First-principles data

InAl$_7$Ge$_8$O$_{28}$ (No. 1)
functional: HSE06
energy of formation: -2.26 eV/atom

YSc$_3$O$_6$ (No. 11)
functional: HSE06
computed band gap: 4.29 eV

Ba4BiInO8 (Cmmm)
functional: PBEsol
mean surface energy of the equilibrium shape: 0.72 J/m²
share of the equilibrium shape on its main form of face: 32 %
flatness of the equilibrium shape: 1.106
elongation of the equilibrium shape: 1.01
sphericity of the equilibrium shape: 0.91
formation energy of a 5 nm particle: -2.111 eV per atom

NaSbP$_2$S$_6$ (No. 4), (100) facet
functional: r2SCAN+rVV10
surface energy: 0.27 J/m2

Mg$_3$V$_2$O$_8$ (magnesium orthovanadate) (No. 64)
functional: r2SCAN
static permittivity: 9.0
experiment: static permittivity 7.9 (ceramic, microwave frequency, sintered at 950 C)

AlSb (F-43m), neutral Al vacancy, Al-rich
functional: r2SCAN+rVV10
defect formation energy: 3.18 eV

La2IrCu3 (Pmmn), (120) surface
functional: r2SCAN
surface energy: 1.06 J/m2

Mg$_2$SnO$_4$ (magnesium orthostannate) (No. 55)
functional: fully quasi-harmonic phonons in HSE06 (with r2SCAN's k-mesh correction)
mean linear thermal expansion at 300 K in the full quasi-harmonic approximation by HSE06: 8.2 10⁻⁶/K

Gd$_2$InGe$_2$ (No. 127)
functional: r2SCAN
net moment: 0.00 μB/atom

antiperovskite La$_3$InC
functional: r2SCAN+rVV10
density: 6.32 g/cm³
energy above competing phases: 10 meV/atom
cohesive energy: 5.07 eV/atom
states at Fermi level: 0.56 per eV per atom

La16MnCu15Sb32 (I-42m)
functional: r2SCAN+rVV10
remark: the magnetic order is undecided
largest atomic moment: 3.98 μB
magnetisation: 0.00 T
size of the spin polarisation at Fermi level: 0.00 %
lead of parallel spins over the best other order: -1 meV per magnetic atom

B2 HfCo (Pm-3m), (110) surface
functional: r2SCAN
adsorption energy of O by r2SCAN: -2.84 eV
adsorption energy of C by r2SCAN: 0.59 eV
adsorption energy of C less that of O by r2SCAN: 3.433 eV

AgMg$_2$AlSe$_4$ (No. 121), (102) facet
functional: r2SCAN+rVV10
surface energy: 0.62 J/m2

W$_3$Re (No. 223)
functional: r2SCAN
density: 19.45 g/cm³
energy above competing phases: 36 meV/atom
cohesive energy: 7.83 eV/atom
states at Fermi level: 0.81 per eV per atom

CuMn$_2$Te$_4$ (No. 227)
functional: r2SCAN
bulk modulus: 54 GPa

Bi$_{31}$FeO$_{32}$Se$_{16}$ (No. 99), (102) facet
functional: r2SCAN
surface energy: 0.47 J/m2

cubic perovskite lanthanum indate
functional: r2SCAN
computed band gap: 2.43 eV

Ir$_2$AsO$_6$ (No. 12), (001) facet
functional: PBEsol
surface energy: 0.37 J/m2

Heusler ScNi$_2$Ga
functional: r2SCAN
energy of formation: -0.56 eV/atom

AgZnGaTe$_3$ (No. 8)
functional: the study of doping limits (r2SCAN+rVV10, against HSE06's band edges)
n-type doping limit below the conduction-band bottom: 0.44 eV
p-type doping limit above the valence-band top: -0.18 eV

Ca$_2$NiN$_2$ (No. 139)
functional: r2SCAN
energy of formation: -0.85 eV/atom

LiBaNi(AsO4)2 (P1)
functional: r2SCAN+U
density: 4.90 g/cm³

HgInSbTe (R3m), (11-20) surface
functional: r2SCAN+rVV10
ionization energy: 4.93 eV

Sc$_{16}$Mo$_7$PoO$_{48}$ (No. 69)
functional: r2SCANh
volume: 11.7 Å³/atom

Sc$_4$HfN$_5$ (No. 139), neutral N vacancy (VN)
functional: r2SCAN
change of the net moment by a vacancy: 0.00 μB

AgNbO3 (C2/m)
functional: DD-RSH-CAM with spin-orbit coupling
computed excess of the least direct gap over the band gap by DD-RSH-CAM: 0.07 eV

In$_{18}$Mo$_2$ReO$_{36}$ (No. 147), (0001) facet
functional: r2SCAN
surface energy: 0.71 J/m2

inverse trirutile Cr$_2$WO$_6$ (No. 136), face: (0 0 1)
functional: r2SCAN, with faces that a learned potential relaxed and DFT didn't
formation energy of a 5 nm particle, from slabs that a learned potential relaxed and DFT didn't: -2.259 eV per atom

Tm$_3$N$_2$ (No. 164), (10$\bar{1}$2) facet
functional: r2SCAN+D4
work function: 2.56 eV

BiPtS (No. 198)
functional: r2SCAN
bulk modulus: 105 GPa

Fe3GaSi2 (P6/mmm), (21-30) surface
functional: r2SCAN
surface energy: 2.06 J/m2

La$_3$Pd$_4$ (No. 148), (41$\bar{5}$0) facet
functional: r2SCAN+rVV10
work function: 3.04 eV